Boltzmann equation in PET-MAD, on a structure that the potential relaxed and DFT didn't gives Ga2O5Pt in C2/m (temperature: 300) a mean lattice thermal conductivity at 300 K by the Boltzmann equation in a learned potential of 14.90 W/(m K), a lattice thermal conductivity in its best direction at 300 K by the Boltzmann equation in a learned potential of 28.57 W/(m K), a lattice thermal conductivity in its worst direction at 300 K by the Boltzmann equation in a learned potential of 5.71 W/(m K), a ratio of the best direction's lattice thermal conductivity to the worst's at 300 K by the Boltzmann equation in a learned potential of 5.00, a mean lattice thermal conductivity with one isotope of each element at 300 K by the Boltzmann equation in a learned potential of 15.02 W/(m K) and a mean width of the phonons, as a share of their frequency, at 300 K by the Boltzmann equation in a learned potential of 1.19 %.